Pt8AgAu (space group #10)
functional: LDA (VWN)
remark: doubtful: it includes the strain energy of another functional's geometry
E_mix (ref. Pt4Ag and Pt4Au, both R-3m): -6.031 meV atom⁻¹